DFT results

Within an optimally tuned hybrid (PBE-based), zinc monoselenide (space group P6_3mc, no. 186) is found to have a tuned short-range Hartree–Fock exchange fraction of 38.1 % and a spread of the Wannier function used for tuning of 3.03 Å². Cs2HfS3 (space group Cmcm) was studied in HSE06, where its calculated E_g (direct) equals 2.93 eV. Within r2SCAN, Al2 Ge1 N4 Zn1 (space group Pmn2_1, no. 31) (temperature: 300) is found to have a r2SCAN-BTE phonon thermal conductivity at 300 K, maximised over all directions of 78.99 W m⁻¹ K⁻¹, a Tr(κ_L)/3 of the isotopically pure material at 300 K (BTE, r2SCAN functional) of 78.45 W m⁻¹ K⁻¹, a proportion of heat-carrying phonon scattering due to four-phonon interactions in an r2SCAN BTE calculation at 300 K of 3.0 %, a phonon mean free path at 50% cumulative lattice thermal conductivity at 300 K (BTE, r2SCAN) of 620.2 nm, a lattice thermal conductivity along the a axis at 300 K from the Boltzmann transport equation with r2SCAN of 76.23 W m⁻¹ K⁻¹ and a r2SCAN lattice thermal conductivity κ_L in the b direction at 300 K from the phonon Boltzmann equation of 65.13 W m⁻¹ K⁻¹. La2ZnSb4 (space group P-4m2) was studied in r2SCAN, with independent particles, where its Im(ñ) of the film at 365 nm equals 2.74 and its film RI at 365 nm equals 2.92.